Crystal, Case, Functional, Remark, Result
a-InGaZnO₄ obtained at a quenching rate of 3 K ps⁻¹, "O atom (neighbours Ga at 1.80 Å (which has 2 O), Ga at 1.87 Å (4 O), In at 2.24 Å (6 O); 2.74 Å from the defect) at an O vacancy holding one H (charge 0; as H on metal; the missing O was bonded to 2 In and 1 Ga; nearest metals Ga at 1.7 Å, In at 2.0 Å, In at 2.4 Å, Ga at 3.3 Å and Zn at 3.4 Å)", HSE06 on r²SCAN geometries, a learned potential made the glass; it may ionize in a larger cell; this form is never the stable one in HSE06, spin-up minus spin-down s-electron count in the atomic PAW sphere 0.002 electrons; atomic p spin population (PAW sphere) 0.054 electrons
"amorphous mixed oxide of indium, gallium and zinc in the atomic proportions 5:1:6", "O atom (neighbours Zn at 1.90 Å (which has 3 O), Zn at 2.00 Å (4 O), In at 2.05 Å (4 O); 2.77 Å from the defect) at an O vacancy with one H 2.7 Å away (charge 0; as H on metal; the missing O was bonded to 1 In and 3 Zn; the metals nearest to the vacant site are Zn at 1.9 Å, Zn at 2.0 Å, In at 2.2 Å, Zn at 2.2 Å and Zn at 3.1 Å)", HSE06 on r²SCAN geometries, a learned potential made the glass; it may ionize in a larger cell; this form is never the stable one in HSE06, spin-up minus spin-down s-electron count in the atomic PAW sphere 0.007 electrons; atomic p spin population (PAW sphere) 0.016 electrons
amorphous In-Zn oxide (In:Zn = 1:3), "In atom (neighbours O at 2.09, 2.09, 2.11, 2.17 and 2.43 Å; nearest metal Zn at 2.83 Å; 4.85 Å from the defect) at an O vacancy holding one H (charge 0; as H on metal; the missing O was bonded to 4 Zn; nearest metals Zn at 1.9 Å, Zn at 2.1 Å, Zn at 2.1 Å, Zn at 2.7 Å and Zn at 3.3 Å)", r2SCAN, a learned potential made the glass; the structure isn't a minimum in HSE06; it may ionize in a larger cell; this form is never the stable one in HSE06, spin-up minus spin-down s-electron count in the atomic PAW sphere 0.004 electrons; atomic p spin population (PAW sphere) 0.001 electrons; l = 2 spin population in the atom's PAW augmentation sphere 0.000 electrons
"amorphous mixed oxide of indium, gallium and zinc in the atomic proportions 4:2:3", "In atom (neighbours O at 2.07, 2.08, 2.08, 2.23 and 2.38 Å; nearest metal In at 2.97 Å; 6.09 Å from the defect) at an O vacancy holding one H (charge 0; as H on metal; the missing O was bonded to 2 In and 1 Zn; nearest metals Zn at 1.8 Å, In at 1.8 Å, In at 3.3 Å, Ga at 3.5 Å and In at 3.5 Å)", LAK on r²SCAN geometries, a learned potential made the glass; it may ionize in a larger cell; this form is never the stable one in HSE06, spin-up minus spin-down s-electron count in the atomic PAW sphere 0.002 electrons; atomic p spin population (PAW sphere) -0.002 electrons; l = 2 spin population in the atom's PAW augmentation sphere 0.001 electrons
amorphous form of Ga₂O₃, "H atom (neighbours Ga at 1.56 Å (which has 3 O), Ga at 2.17 Å (5 O); nearest O at 2.47 and 2.60 Å) at an O vacancy holding one H (charge 0; as H on metal; the missing O was bonded to 4 Ga; nearest metals Ga at 1.7 Å, Ga at 2.2 Å, Ga at 2.2 Å, Ga at 2.3 Å and Ga at 3.4 Å)", LAK on r²SCAN geometries, a learned potential made the glass; this form is never the stable one in HSE06, spin-up minus spin-down s-electron count in the atomic PAW sphere 0.009 electrons
amorphous Ga-Zn oxide (Ga:Zn = 2:1), "Ga atom (neighbours O at 1.82, 1.86, 1.90 and 1.94 Å; nearest metal Ga at 3.13 Å; 3.87 Å from the defect) at an O vacancy holding one H (charge 0; as H on metal; the missing O was bonded to 2 Ga and 2 Zn; nearest metals Ga at 1.8 Å, Ga at 2.0 Å, Zn at 2.1 Å, Zn at 2.7 Å and Zn at 2.8 Å)", LAK on r²SCAN geometries, a learned potential made the glass; this form is never the stable one in HSE06, spin-up minus spin-down s-electron count in the atomic PAW sphere 0.010 electrons; atomic p spin population (PAW sphere) 0.006 electrons; l = 2 spin population in the atom's PAW augmentation sphere 0.000 electrons
amorphous In-Ga-Zn oxide (In:Ga:Zn = 10:1:1), "In atom (neighbours O at 2.09, 2.10, 2.18, 2.21, 2.26 and 2.51 Å; nearest metal Zn at 2.96 Å; 6.87 Å from the defect) at an O vacancy holding one H (charge 0; as H on metal; the missing O was bonded to 3 In and 1 Ga; nearest metals Ga at 1.8 Å, In at 2.3 Å, In at 2.5 Å, In at 2.8 Å and In at 3.5 Å)", r2SCAN, a learned potential made the glass; it may ionize in a larger cell; this form is never the stable one in HSE06, spin-up minus spin-down s-electron count in the atomic PAW sphere 0.005 electrons; atomic p spin population (PAW sphere) 0.004 electrons; l = 2 spin population in the atom's PAW augmentation sphere 0.001 electrons
a-GaZnO (Ga:Zn = 1:2), "Zn atom (neighbours O at 1.93, 1.98 and 2.02 Å; H at 1.69 Å; nearest metal Zn at 2.86 Å; 1.69 Å from the defect) at an O vacancy holding one H (charge 0; as H on metal; the missing O was bonded to 1 Ga and 2 Zn; nearest metals Zn at 1.2 Å, Ga at 1.7 Å, Zn at 2.5 Å, Zn at 3.3 Å and Ga at 3.4 Å)", LAK on r²SCAN geometries, a learned potential made the glass; it may ionize in a larger cell; this form is never the stable one in HSE06, spin-up minus spin-down s-electron count in the atomic PAW sphere 0.017 electrons; atomic p spin population (PAW sphere) 0.028 electrons; l = 2 spin population in the atom's PAW augmentation sphere 0.013 electrons
"amorphous mixed oxide of indium, gallium and zinc in the atomic proportions 1:2:1", "In atom (neighbours O at 2.00, 2.07, 2.16, 2.18 and 2.46 Å; nearest metal Ga at 3.09 Å; 5.09 Å from the defect) at an O vacancy holding one H (charge 0; as H on metal; the missing O was bonded to 2 In and 1 Ga; nearest metals Ga at 2.0 Å, In at 2.1 Å, In at 2.2 Å, In at 3.2 Å and Zn at 3.3 Å)", r2SCAN, a learned potential made the glass; it may ionize in a larger cell; this form is never the stable one in HSE06, spin-up minus spin-down s-electron count in the atomic PAW sphere 0.004 electrons; atomic p spin population (PAW sphere) 0.001 electrons; l = 2 spin population in the atom's PAW augmentation sphere 0.001 electrons
a-InZnO (In:Zn = 1:2), "Zn atom (neighbours O at 2.00, 2.03, 2.13, 2.18 and 2.23 Å; nearest metal Zn at 2.59 Å; 1.83 Å from the defect) at an O vacancy with one H 2.7 Å away (charge 0; as H on metal; the missing O was bonded to 1 In and 3 Zn; the metals nearest to the vacant site are Zn at 1.8 Å, Zn at 1.9 Å, Zn at 1.9 Å, In at 2.6 Å and In at 2.9 Å)", HSE06 on r²SCAN geometries, a learned potential made the glass; it may ionize in a larger cell; this form is never the stable one in HSE06, spin-up minus spin-down s-electron count in the atomic PAW sphere 0.008 electrons; atomic p spin population (PAW sphere) 0.011 electrons; l = 2 spin population in the atom's PAW augmentation sphere 0.012 electrons
a-InGaO (In:Ga = 2:1), "In atom (neighbours O at 1.99, 2.20, 2.21 and 2.59 Å; H at 2.07 Å; nearest metal Ga at 3.02 Å; 1.75 Å from the defect) with the most spin in its sphere at an O vacancy holding one H (charge 0; as H on metal; the missing O was bonded to 2 In and 2 Ga; nearest metals In at 1.8 Å, Ga at 2.1 Å, In at 2.5 Å, Ga at 2.9 Å and In at 3.0 Å)", LAK on r²SCAN geometries, a learned potential made the glass; it may ionize in a larger cell; this form is never the stable one in HSE06, spin-up minus spin-down s-electron count in the atomic PAW sphere 0.106 electrons; atomic p spin population (PAW sphere) 0.078 electrons; l = 2 spin population in the atom's PAW augmentation sphere 0.006 electrons
"amorphous mixed oxide of indium, gallium and zinc in the atomic proportions 1:1:2", "O atom (neighbours Zn at 2.15 Å (which has 4 O), In at 2.15 Å (6 O), In at 2.17 Å (6 O), In at 2.18 Å (4 O); 3.43 Å from the defect) at an O vacancy holding one H (charge 0; as H on metal; the missing O was bonded to 3 In and 1 Zn; nearest metals Zn at 1.9 Å, In at 2.0 Å, In at 2.3 Å, In at 2.6 Å and Zn at 3.7 Å)", r2SCAN, a learned potential made the glass; it may ionize in a larger cell; this form is never the stable one in HSE06, spin-up minus spin-down s-electron count in the atomic PAW sphere 0.008 electrons; atomic p spin population (PAW sphere) 0.047 electrons
a-GaZnO (Ga:Zn = 1:5), "Zn atom (neighbours O at 1.89 and 1.95 Å; nearest metal Zn at 2.65 Å; 2.07 Å from the defect) with the most spin in its sphere at an O vacancy holding one H (charge 0; as H on metal; the missing O was bonded to 4 Zn; nearest metals Zn at 1.9 Å, Zn at 2.0 Å, Zn at 2.1 Å, Zn at 2.4 Å and Zn at 3.6 Å)", LAK on r²SCAN geometries, a learned potential made the glass; this form is never the stable one in HSE06, spin-up minus spin-down s-electron count in the atomic PAW sphere 0.099 electrons; atomic p spin population (PAW sphere) 0.069 electrons; l = 2 spin population in the atom's PAW augmentation sphere 0.006 electrons
amorphous In-Ga-Zn oxide (In:Ga:Zn = 1:1:4), "Zn atom (neighbours O at 1.92, 2.02 and 2.14 Å; H at 1.60 Å; nearest metal Zn at 2.99 Å; 1.6 Å from the defect) at an O vacancy holding one H (charge 0; as H on metal; the missing O was bonded to 1 Ga and 2 Zn; nearest metals Zn at 1.7 Å, Ga at 1.8 Å, Zn at 2.1 Å, Zn at 3.1 Å and Zn at 3.2 Å)", HSE06 on r²SCAN geometries, a learned potential made the glass; it may ionize in a larger cell; this form is never the stable one in HSE06, spin-up minus spin-down s-electron count in the atomic PAW sphere 0.009 electrons; atomic p spin population (PAW sphere) 0.014 electrons; l = 2 spin population in the atom's PAW augmentation sphere 0.006 electrons
a-GaZnO (Ga:Zn = 5:1), "O atom (neighbours Ga at 1.82 Å (which has 3 O), Ga at 1.91 Å (5 O), Zn at 1.97 Å (5 O); 2.67 Å from the defect) at an O vacancy with one H 2.5 Å away (charge 0; as H on metal; the missing O was bonded to 2 Ga and 1 Zn; the metals nearest to the vacant site are Ga at 1.7 Å, Ga at 1.8 Å, Zn at 2.4 Å, Ga at 2.9 Å and Ga at 3.1 Å)", LAK on r²SCAN geometries, a learned potential made the glass; this form is never the stable one in HSE06, spin-up minus spin-down s-electron count in the atomic PAW sphere 0.003 electrons; atomic p spin population (PAW sphere) 0.063 electrons
a-InGaO (In:Ga = 3:1), "O atom (neighbours Ga at 1.82 Å (which has 3 O), In at 2.19 Å (6 O), In at 2.24 Å (6 O), In at 2.56 Å (6 O); 2.87 Å from the defect) at an O vacancy (charge +1; the missing O was bonded to 2 In and 1 Ga; nearest metals Ga at 1.7 Å, In at 2.3 Å, In at 2.4 Å, In at 3.1 Å and Ga at 3.5 Å)", LAK on r²SCAN geometries, a learned potential made the glass; this form is never the stable one in HSE06, spin-up minus spin-down s-electron count in the atomic PAW sphere 0.004 electrons; atomic p spin population (PAW sphere) 0.070 electrons
amorphous In-Ga-Zn oxide (In:Ga:Zn = 3:1:1), "In atom (neighbours O at 2.13, 2.16, 2.19, 2.20, 2.22 and 2.53 Å; nearest metal Zn at 3.24 Å; 5.16 Å from the defect) at an O vacancy holding one H (charge 0; as H on metal; the missing O was bonded to 2 In and 1 Zn; nearest metals In at 1.9 Å, Zn at 2.0 Å, In at 2.5 Å, Ga at 3.3 Å and In at 3.5 Å)", LAK on r²SCAN geometries, a learned potential made the glass; it may ionize in a larger cell; this form is never the stable one in HSE06, spin-up minus spin-down s-electron count in the atomic PAW sphere 0.004 electrons; atomic p spin population (PAW sphere) 0.002 electrons; l = 2 spin population in the atom's PAW augmentation sphere 0.000 electrons
a-InGaO (In:Ga = 1:2), "Ga atom (neighbours O at 1.80, 1.93 and 1.97 Å; nearest metal Ga at 2.90 Å; 1.71 Å from the defect) with the most spin in its sphere at an O vacancy with one H 2.4 Å away (charge 0; as H on metal; the missing O was bonded to 2 In and 1 Ga; the metals nearest to the vacant site are Ga at 1.7 Å, In at 2.0 Å, In at 2.6 Å, In at 3.1 Å and Ga at 3.5 Å)", HSE06 on r²SCAN geometries, a learned potential made the glass; this form is never the stable one in HSE06, spin-up minus spin-down s-electron count in the atomic PAW sphere 0.171 electrons; atomic p spin population (PAW sphere) 0.125 electrons; l = 2 spin population in the atom's PAW augmentation sphere 0.004 electrons
"amorphous mixed oxide of indium, gallium and zinc in the atomic proportions 1:4:1", "O atom (neighbours Ga at 1.87 Å (which has 5 O), Ga at 1.90 Å (4 O), Ga at 1.90 Å (3 O); 2.95 Å from the defect) at an O vacancy with one H 2.3 Å away (charge 0; as H on metal; the missing O was bonded to 1 In and 2 Ga; the metals nearest to the vacant site are Ga at 1.7 Å, Ga at 2.0 Å, In at 2.2 Å, Zn at 3.1 Å and Ga at 3.2 Å)", HSE06 on r²SCAN geometries, a learned potential made the glass; this form is never the stable one in HSE06, spin-up minus spin-down s-electron count in the atomic PAW sphere 0.008 electrons; atomic p spin population (PAW sphere) 0.041 electrons
a-InZnO (In:Zn = 5:1), "Zn atom (neighbours O at 1.93, 1.98, 1.98 and 2.11 Å; nearest metal Zn at 3.15 Å; 4.17 Å from the defect) at interstitial H (charge 0; as H on metal; nearest metals Zn at 1.8 Å, In at 2.2 Å, In at 2.8 Å, In at 3.0 Å and Zn at 3.1 Å)", HSE06 on r²SCAN geometries, a learned potential made the glass; the structure isn't a minimum in HSE06; this form is never the stable one in HSE06, spin-up minus spin-down s-electron count in the atomic PAW sphere -0.002 electrons; atomic p spin population (PAW sphere) 0.005 electrons; l = 2 spin population in the atom's PAW augmentation sphere 0.015 electrons
a-InZnO (In:Zn = 1:1), "O atom (neighbours Zn at 1.95 Å (which has 2 O), Zn at 1.98 Å (4 O), In at 2.10 Å (4 O), In at 2.39 Å (6 O); 3.16 Å from the defect) at an O vacancy holding one H (charge 0; as H on metal; the missing O was bonded to 1 In and 2 Zn; nearest metals Zn at 1.8 Å, Zn at 1.9 Å, In at 2.7 Å, Zn at 3.2 Å and Zn at 3.7 Å)", r2SCAN, a learned potential made the glass; this form is never the stable one in HSE06, spin-up minus spin-down s-electron count in the atomic PAW sphere 0.005 electrons; atomic p spin population (PAW sphere) 0.048 electrons
a-InGaO (In:Ga = 1:5), "O atom (neighbours Ga at 1.87 Å (which has 5 O), Ga at 1.89 Å (4 O), In at 2.26 Å (6 O); 4.05 Å from the defect) at an O vacancy holding one H (charge 0; as H on metal; the missing O was bonded to 1 In and 2 Ga; nearest metals Ga at 1.9 Å, In at 2.2 Å, Ga at 2.3 Å, Ga at 3.1 Å and Ga at 3.5 Å)", LAK on r²SCAN geometries, a learned potential made the glass; this form is never the stable one in HSE06, spin-up minus spin-down s-electron count in the atomic PAW sphere 0.006 electrons; atomic p spin population (PAW sphere) 0.054 electrons
"amorphous mixed oxide of indium, gallium and zinc in the atomic proportions 2:1:2", "Zn atom (neighbours O at 1.92, 1.95 and 2.00 Å; H at 1.64 Å; nearest metal Zn at 2.73 Å; 1.64 Å from the defect) at an O vacancy holding one H (charge 0; as H on metal; the missing O was bonded to 1 In and 3 Zn; nearest metals Zn at 1.8 Å, Zn at 2.3 Å, Zn at 2.3 Å, In at 3.1 Å and Zn at 3.6 Å)", LAK on r²SCAN geometries, a learned potential made the glass; this form is never the stable one in HSE06, spin-up minus spin-down s-electron count in the atomic PAW sphere 0.006 electrons; atomic p spin population (PAW sphere) 0.007 electrons; l = 2 spin population in the atom's PAW augmentation sphere 0.006 electrons
amorphous In-Ga-Zn oxide (In:Ga:Zn = 2:1:1), "O atom (neighbours Ga at 1.84 Å (which has 4 O), Ga at 1.92 Å (5 O), In at 2.09 Å (3 O); 3.46 Å from the defect) at an O vacancy holding one H (charge 0; as H on metal; the missing O was bonded to 2 In and 1 Ga; nearest metals In at 1.7 Å, Ga at 2.0 Å, In at 2.2 Å, Zn at 3.8 Å and In at 3.9 Å)", r2SCAN, a learned potential made the glass; it may ionize in a larger cell; this form is never the stable one in HSE06, spin-up minus spin-down s-electron count in the atomic PAW sphere 0.004 electrons; atomic p spin population (PAW sphere) 0.047 electrons